DFT results

r²SCAN predicts that Co at the Σ3 (111)[1-10] symmetric tilt grain boundary in fcc Cu (substituting for Cu on the boundary plane, one solute atom per 0.66 nm²) (remark: this method missed its lab check) has an E_seg relative to a substitutional site in bulk Cu (negative if bound) of 0.11 eV.